With r²SCAN, we obtain for PuPbSr2O6 (#14) a conduction-band effective mass of 15.00 m_e. Calculations on BaNaAsO4 (#156) with r²SCAN yield a conduction-band effective mass of 0.46 m_e. Calculations on C22H16Ag4N14O12 (P-1) with r2SCAN+rVV10 yield a conduction-band effective mass of 5.00 m_e. With r2SCAN+rVV10, we obtain for C22H23ClN2O3 (P1) a conduction-band effective mass of 8.90 m_e.